DFT results

At the PBEsol level, a single Co adatom on one layer of pseudomorphic Au on Ru(0001) (remark: not checked against measurements; the added element's arrangement is assumed) shows a hopping diffusion barrier in the easiest direction of 0.101 eV.